DFT results

Within transition-state theory on r2SCAN+rVV10, tetraisopropoxohafnium adsorbed on a-SiO₂ (4.1 OH/nm²) (1.45 nm² cell, gas at 10 Pa) (remark: not checked against measurements; one patch of a glass that a learned potential made; the slab has a lower form) is found to have a base-10 logarithm of the equilibrium fractional coverage of the intact adsorbate at 250 °C, without reactions of -1.4.
Within transition-state theory on optB88-vdW//r2SCAN+rVV10, tricarbonyl(trimethylenemethane)ruthenium adsorbed on a full inhibitor layer of ethanethiol (bound by EtSH → C2H5S* + ½ H2; 6.3 per nm²), less one molecule per cell, on bare Ru(0001) (1.57 nm² cell, gas at 10 Pa) (remark: not checked against measurements; with estimated vibrations) is found to have a base-10 logarithm of the equilibrium fractional coverage of the intact adsorbate at 250 °C, without reactions of -9.3.
Dicarbonyl(methylcyclopentadienyl)(nitrosyl)molybdenum adsorbed on W(110) (clean surface) (1.13 nm² cell, gas at 10 Pa) was studied in transition-state theory on rev-vdW-DF2//r2SCAN+rVV10 (remark: this method missed its lab check on desorption; the adsorbed molecule has a nearly broken bond), where its base-10 logarithm of the equilibrium fractional coverage of the intact adsorbate at 250 °C, without reactions equals 0.0.
Bis(ethylcyclopentadienyl)ruthenium adsorbed on clean amorphous Al₂O₃ (1.11 nm² cell, gas at 10 Pa) was studied in transition-state theory on ωB97M-V//r2SCAN+rVV10 (remark: not checked against measurements; includes a rearrangement of the surface; one patch of a glass that a learned potential made), where its base-10 logarithm of the equilibrium fractional coverage of the intact adsorbate at 250 °C, without reactions equals 0.0.
Within transition-state theory on r2SCAN+rVV10, (cyclopentadienyl)tris(dimethylamido)hafnium adsorbed on a full inhibitor layer of butyltrihydroxysilane (bound by Si(nBu)(OH)3 + NH2* → SiC4H11O3* + NH3; 3.4 per nm²) on amorphous Si3N4 with 4.3 NH2 and 4.3 NH per nm² (1.16 nm² cell, gas at 10 Pa) (remark: not checked against measurements; one patch of a glass that a learned potential made; the slab has a lower form; with estimated vibrations) is found to have a base-10 logarithm of the equilibrium fractional coverage of the intact adsorbate at 250 °C, without reactions of -9.1.